We ran r²SCAN+rVV10 on SrCaAs2O7 (space group C2, monoclinic) and found that its volumetric mass density is 3.92 g/cm³, its energy above the convex hull of competing phases is 37 meV atom⁻¹ and its cohesive energy per atom is 5.05 eV atom⁻¹.

When ScTa2O2N3 (space group Cmcm, orthorhombic) is calculated with DFT (r2SCAN), the volumetric mass density is 7.71 g/cm³, the energy above the convex hull of competing phases is 15 meV atom⁻¹ and the cohesive energy per atom is 7.23 eV atom⁻¹.

We ran DFT (r2SCAN) on PdAuSb2 (space group P-3m1, trigonal) and found that its volumetric mass density is 10.18 g/cm³, its energy above the convex hull of competing phases is 26 meV atom⁻¹ and its N(EF) is 0.38 per eV per atom.

When ScRu6P4 (space group P-6m2, hexagonal) is calculated with DFT (r2SCAN), the volumetric mass density is 8.58 g/cm³, the energy above the convex hull of competing phases is -4 meV atom⁻¹, the cohesive energy per atom is 5.82 eV atom⁻¹ and the N(EF) is 0.38 per eV per atom.

We ran DFT (r2SCAN) on LiLa2CuO4 (space group P4/mmm, tetragonal) and found that its volumetric mass density is 6.00 g/cm³, its energy above the convex hull of competing phases is 117 meV atom⁻¹ and its cohesive energy per atom is 5.76 eV atom⁻¹.

As measured, Li2MgGeSe4 (orthorhombic) has a density of 3.686 g/cm³ (single crystal, 153 K, calculated from X-ray cell). We ran DFT (r2SCAN) on Li2MgGeSe4 (space group I-4, tetragonal) and found that its volumetric mass density is 3.63 g/cm³, its energy above the convex hull of competing phases is -4 meV atom⁻¹ and its cohesive energy per atom is 3.41 eV atom⁻¹.

When Rb3PO2S2 (space group Pnma, orthorhombic) is calculated with r²SCAN+rVV10, the volumetric mass density is 3.23 g/cm³, the energy above the convex hull of competing phases is 28 meV atom⁻¹ and the cohesive energy per atom is 4.04 eV atom⁻¹.

We ran r²SCAN+rVV10 on TlFeSe2 (space group C2/m, monoclinic) and found that its volumetric mass density is 6.70 g/cm³, its energy above the convex hull of competing phases is -71 meV atom⁻¹ and its cohesive energy per atom is 3.63 eV atom⁻¹.